{"formula": "5-atom platinum cluster supported on bare β-Si3N4(0001)", "case": "most favorable adsorption geometry found, cluster unreacted with the surface", "xc": "rev-vdW-DF2", "remark": "the same calculation in r2SCAN+rVV10 missed its lab check; the program warned about an electronic state; the surface is metastable, as it has a lower form", "binding energy per atom against free atoms (positive if bound) [eV]": 5.53}
{"formula": "6-atom Ti cluster on CH3-covered Si(111) with full coverage of one CH3 on each top-layer Si atom", "case": "most favorable adsorption geometry found, cluster unreacted with the surface", "xc": "HSE06+D3(BJ)//r2SCAN+rVV10", "remark": "the same calculation in r2SCAN+rVV10 missed its lab check; may include a change of the surface itself; rests on an intact structure that is metastable against reacting with the surface; the program warned about an electronic state", "binding energy per atom against free atoms (positive if bound) [eV]": 2.10, "energy to split into adsorbed clusters of 4 and 2 atoms [eV]": 2.98}
{"formula": "a 3-atom Mn cluster on bare monoclinic HfO2(-111)", "case": "lowest form found, unreacted with the surface", "xc": "r2SCAN+rVV10", "remark": "this method missed its lab check", "binding energy per atom against free atoms (positive if bound) [eV]": 1.94}